SevenNet-0 (machine-learned potential) predicts that a neutral Zn interstitial in Mg2CdZn2O5 in R3m (30-atom cell, from the pure elements) (remark: doubtful) has a defect formation energy of 1.31 eV.